[r²SCAN+rVV10] BiP2O6 (space group Ccce): highest ²⁰⁹Bi NQR frequency = 317.0 MHz
[r²SCAN+rVV10] trirutile magnesium bismuthate: highest ²⁰⁹Bi NQR frequency = 19.7 MHz